When Ge$_{4}$SeTe$_{3}$ (C2/m) is calculated with HSE06@PBE, the calculated min. direct gap is 0.580 eV.